InGaHfS₅ in R3m / r²SCAN+rVV10 / energy of formation: -1.16 eV/atom
Ca₃Ge₃H₂ in Cmcm / r²SCAN+rVV10 / energy of formation: -0.64 eV/atom